DFT results

According to LDA, Ti-substituted Pca2₁ Hf₀.₇₅Zr₀.₂₅O₂, 6.25% of cation sites (fully relaxed, single Hf₂₃Zr₇Ti₂O₆₄ SQS) (remark: not checked against measurements) has a bulk modulus (Voigt–Reuss–Hill average) of 228 GPa and a G_VRH of 116 GPa.
At the r2SCAN+rVV10 level, Sr:ZrO₂, tetragonal P42/nmc, 3.12% cation-site substitution with 1.56% compensating and 1.56% additional uncompensated O-site vacancies (fully relaxed, single Zr₃₁SrO₆₂ SQS) (remark: not checked against measurements) shows a bulk modulus (Voigt–Reuss–Hill average) of 188 GPa and a G_VRH of 69 GPa.